Calculated properties

| compound | space group | case | functional | remark | average electron effective mass [m0] |
|---|---|---|---|---|---|
| C12H10Cl2ZnN2O4 | P-1 | on the lattice of C12H10Cl2HgN2O4 | LDA | doubtful | 5.49 |